Calculated properties

SbPO₄ (space group Cmcm) by SevenNet-l3i5 (machine-learned potential) -> shear modulus (Hill average) 25.73 GPa, Young's modulus (Hill average) 63.33 GPa, Poisson's ratio (Hill average) 0.230, longitudinal speed of sound in a polycrystal 4.201 km/s, transverse speed of sound in a polycrystal 2.486 km/s, elastic Debye temperature 337.0 K
AlGeO3 (space group P-31m) by PET-MAD-S 1.6 (machine-learned potential) -> shear modulus (Hill average) 70.51 GPa, Young's modulus (Hill average) 180.0 GPa, elastic constant C11 314.4 GPa, elastic constant C12 85.33 GPa, elastic constant C13 64.17 GPa, elastic constant C33 191.9 GPa